m-HfO2, pair made of Y incorporated on the Hf sublattice and an O-site vacancy, charge 0, spin 1/2, on the O site with 3 Hf at a mean 2.08 Å, about C1 symmetry, nucleus: Y with 6 O at 2.14 to 2.29 Å, part of the defect, 4.03 Å from the atom with the most spin | HSE06 | N↑ − N↓ in the atom's Voronoi cell: 0.162 electrons | local s-channel spin population (PAW-sphere projection): 0.009 electrons | p-projected spin magnetization within the atom's PAW sphere: 0.032 electrons | integrated d spin density inside the atomic PAW sphere: 0.047 electrons | f-electron spin density integrated over the atomic PAW sphere: 0.004 electrons
rutile TiO2, Ti-site vacancy, charge -1, spin 1/2, about C1 symmetry, nucleus: O with 3 Ti at 1.89 to 2.03 Å, 2.46 Å from the atom with the most spin | r2SCAN on HSE06 geometries (remark: this charge is never the stable one; the state is in doubt) | N↑ − N↓ in the atom's Voronoi cell: 0.038 electrons
4H-SiC, pair made of B incorporated on the C sublattice and B incorporated on the C sublattice, 4H polytype, charge -1, spin 1/2, on the quasi-cubic site of C and the quasi-cubic site of C, about Cs symmetry, nucleus: Si with 3 C at 1.89 to 1.90 Å and 1 B at 1.92 Å, 1.92 Å from the atom with the most spin, mean of 2 alike | PBEsol on HSE06 geometries | N↑ − N↓ in the atom's Voronoi cell: 0.004 electrons
beta-Si3N4 [P63/m], C incorporated on the Si sublattice, charge -1, spin 1/2, about C1 symmetry, nucleus: Si with 4 N at 1.72 to 1.75 Å, 2.72 Å from the atom with the most spin | r2SCAN on HSE06 geometries (remark: this charge is never the stable one) | N↑ − N↓ in the atom's Voronoi cell: 0.014 electrons